First-principles data

Within ωB97M-V//r2SCAN+rVV10, WF6 adsorbed on hydroxylated bixbyite In2O3(111), with 3.4 bridging OH per nm² (coverage 0.56 per nm², intact) (remark: not checked against measurements; at best metastable, as a reacted form is lower in r2SCAN+rVV10; a bond of the surface opens) is found to have an adsorption energy, defined as E(adsorbate/surface) − E(surface) − E(free adsorbate) of -2.07 eV.

Within rev-vdW-DF2, tricarbonyl(2,3-dimethylbutadiene)ruthenium adsorbed on bare θ-TaN(0001), ending in Ta (molecular adsorption, coverage 1.12 nm⁻²) (remark: the same calculation in r2SCAN+rVV10 missed its lab check; the surface is metastable, as it has a lower form) is found to have an adsorption energy, defined as E(adsorbate/surface) − E(surface) − E(free adsorbate) of -7.23 eV.

Within HSE06-D3//r2SCAN+rVV10, SiCl4 on amorphous Al2O3 with 7.2 OH/nm² (molecular adsorption, coverage 0.90 nm⁻²) (remark: not checked against measurements; one small patch, and a learned potential made the glass; the surface is metastable, as it has a lower form; a bond of the surface opens) is found to have an adsorption energy, defined as E(adsorbate/surface) − E(surface) − E(free adsorbate) of -0.99 eV.

Within RPBE//rev-vdW-DF2, Al(EtCp)Cl2 adsorbed on Al/Ni-terminated NiAl(110) (remark: the same calculation in rev-vdW-DF2 missed its lab check) is found to have an energy of adsorption (negative = exothermic) of -0.18 eV and a formation energy referenced to solid Al and gas-phase CH4, HCl and H2 of 5.72 eV.

hexafluoroacetylacetone (enol) adsorbed on α-cristobalite SiO2(101) with 4.9 single silanols per nm² (molecular adsorption, coverage 0.61 nm⁻²) was studied in r2SCAN+rVV10 (remark: this method missed its lab check), where its adsorption energy, defined as E(adsorbate/surface) − E(surface) − E(free adsorbate) equals -0.74 eV.

Within ωB97M-V//r2SCAN+rVV10, EtSH adsorbed on Si(100)-(2×1), with one OH and one H on each dimer, and every OH on the same side of the row (coverage 0.85 per nm², intact) (remark: not checked against measurements) is found to have an adsorption energy, defined as E(adsorbate/surface) − E(surface) − E(free adsorbate) of -0.53 eV.

Within r2SCAN+rVV10//rev-vdW-DF2, CO on CO-precovered Mo(110) (precoverage 10.7 nm⁻²) (1.12 nm² surface supercell) (remark: the same calculation in rev-vdW-DF2 missed its lab check on clean surfaces) is found to have an energy of adsorption (negative = exothermic) of -1.12 eV and a change in adsorbate binding energy from the clean surface (positive = weakened, negative = strengthened) of 1.04 eV.

Within r2SCAN+rVV10, InMe3 adsorbed on bare CoSi2(111), ending in a Si-Co-Si trilayer (coverage 0.91 per nm², intact) (remark: not checked against measurements; at best metastable, as a reacted form is lower in r2SCAN+rVV10) is found to have an adsorption energy, defined as E(adsorbate/surface) − E(surface) − E(free adsorbate) of -0.87 eV.